Simulation summary

## sapphire (Al2O3), Al-site Fe, orientation-averaged, defect charge +1, spin moment 2 μB, concentration 1·10²⁰ cm⁻³, neglecting scattering by free electrons and holes
r2SCAN + T-matrix and Boltzmann transport results
remark: this method missed its lab check on dopants that give free carriers; the defect's scattering is probably a little low; leaves out scattering by the defect's spin or reorientation; the change in the bonds probably reaches beyond the atoms calculated
κ_lat at room temperature with the defect modeled as a pure force-constant perturbation: 37.3 W/m-K

## C (Fd-3m), La on C's site, neutral, 1 unpaired electron, 1e20 defects/cm³
PBEsol (partly with r2SCAN force constants) + T-matrix and Boltzmann transport results
remark: the same calculation in r2SCAN missed its lab check; leaves out scattering by the defect's spin or reorientation; rough, as its electronic state depends on the k-points; the force constants are rough; sensitive to a small gap between the defect's levels
κL (300 K, boundary MFP 20 nm): 59.1 W/m-K
κL (300 K, boundary MFP 100 nm): 145 W/m-K
κL (300 K, boundary MFP 1000 nm): 244 W/m-K